First-principles data

Within HSE, neutral Ag_Al (next to 3 Ag and 9 Al) in monoclinic Ag3Al5 (P2/m, No. 10) (32-atom supercell) is found to have a DOS within ~0.4 eV of EF of 0.264 states/eV per atom.
A neutral N interstitial in Nb2SSe3 (P-6m2) (36-atom cell) was studied in HSEsol, where its DOS within ~0.4 eV of EF equals 0.496 states/eV per atom.
Measurements on VPt3 (phase not stated) find an ordered moment of 1 μB (for V, 1.7 K, atomically ordered). TiAl3-type VPt3 was studied in HSE, where its DOS within ~0.4 eV of EF equals 0.595 states/eV per atom, its near-EF spin polarization equals 41.79 % and its largest single-site spin moment (m_max) equals 1.905 μ_B.
Hf2TaNb3N6 (P3m1) was studied in HSE, where its DOS within ~0.4 eV of EF equals 0.187 states/eV per atom.
A sheet of Ta2BSe2 was studied in GGA-PBEsol, where its DOS within ~0.4 eV of EF equals 0.360 states/eV per atom.
Sc_Ta (next to 4 Nb and 4 Ta) in tetragonal ordered Ta0.6Nb0.4 (I4/mmm, No. 139) (1 out of 15) was studied in r²SCAN+D3(BJ)-ATM, where its DOS within ~0.4 eV of EF equals 1.309 states/eV per atom.
A neutral Zr vacancy in CaZrFe4Si4 (P4/mmm) (40-atom cell) was studied in r²SCAN (remark: doubtful: it relaxed to a cell whose proportions differ from the given one's by over 8%), where its DOS within ~0.4 eV of EF equals 0.494 states/eV per atom, its near-EF spin polarization equals 8.74 %, its total spin moment per cell equals 37.06 μ_B and its largest single-site spin moment (m_max) equals 2.486 μ_B.
tetragonal Cu2AsO4 (I4_1/amd, No. 141) was studied in r²SCAN+D3(BJ)-ATM, where its DOS within ~0.4 eV of EF equals 0.296 states/eV per atom, its near-EF spin polarization equals -99.00 % and its largest single-site spin moment (m_max) equals 0.391 μ_B.
monoclinic TiMo3S5Se3 (Cm, No. 8) was studied in GFN1-xTB (tight binding) (remark: doubtful: it relaxed to a cell whose proportions differ from the given one's by over 8%), where its DOS within ~0.4 eV of EF equals 0.448 states/eV per atom.
Within r²SCAN, rhombohedral PtAgF6 (R-3, No. 148) is found to have a DOS within ~0.4 eV of EF of 0.703 states/eV per atom.
trigonal ordered Ta0.5Nb0.5C (P31m, No. 157) was studied in r²SCAN, where its DOS within ~0.4 eV of EF equals 0.460 states/eV per atom.
Fe_Al in gamma-titanium aluminide (dopant: Fe, 25%) was studied in GGA-PBEsol, where its DOS within ~0.4 eV of EF equals 0.995 states/eV per atom, its near-EF spin polarization equals 0.81 %, its total spin moment per cell equals 0.887 μ_B and its largest single-site spin moment (m_max) equals 1.478 μ_B.
HfZr2Cu (P4/mmm) was studied in SG4, where its DOS within ~0.4 eV of EF equals 0.921 states/eV per atom.
Cu substituting for Ni in Ti4Ni2O (Fd-3m) (1 in 8) was studied in BEEF-vdW, where its DOS within ~0.4 eV of EF equals 1.078 states/eV per atom, its near-EF spin polarization equals 5.52 %, its total spin moment per cell equals 6.547 μ_B and its largest single-site spin moment (m_max) equals 0.326 μ_B.
Within r²SCAN, Al_Sc in trigonal YSc2N3 (P-3m1, No. 164) (1 out of 8) is found to have a DOS within ~0.4 eV of EF of 0.012 states/eV per atom.
Sn3InGe11C3 (P1) (far pair) was studied in HSE, where its DOS within ~0.4 eV of EF equals 0.096 states/eV per atom.